DFT results

Task: estimate the DFT (PBE) result for ILa5Pb3 [P6_3/mcm, #193].
Answer: net magnetization 0.20 Bohr magnetons per atom